Compound; System; Theory; Remark; Average initial-state O 1s core-level binding energy shift relative to the same atoms in the defect-free structure [eV]
amorphous InGaZnO4; "11 non-hydroxyl O atoms (those within 4 Å of the defect) at interstitial H (charge +1; as a hydroxyl; nearest metals Ga at 2.4 Å, Ga at 2.7 Å, Zn at 2.7 Å, Ga at 2.8 Å and Ga at 3.2 Å)"; r²SCAN; "not checked against measurements; a learned potential made the glass; includes a lasting rearrangement of the glass; without the cell's charged background, about 0.2 eV higher per unit of positive charge"; 0.00